Computed values

MgYAl$_{4}$ (space group Immm, no. 71), (100)-oriented surface, 6.7 Å film | r²SCAN | mean distance to the nearest neighbour 2.807 Å | distance between the film's outermost nuclei 4.708 Å | shortest distance between two atoms 2.658 Å
ordered RuCl₂.₅Br₀.₅ (space group Amm2, No. 38), Te_Cl defect (site 1 of 3), 1 in 20 | HSE06+D3(BJ) | density of states within about 0.4 eV of the Fermi level 0.211 states/eV per atom